Simulation summary

AlGa$_{3}$N$_{4}$ (Pm) / PBE+D3 (remark: doubtful: it includes the strain energy of another functional's geometry) / energy difference ΔE with respect to the Cm arrangement having 42% dissimilar-atom pairs -0.758 meV/atom